Mg3NP (100) [#62], d_slab = 5.9 Å | LDA | ionization potential (IP): 3.9 eV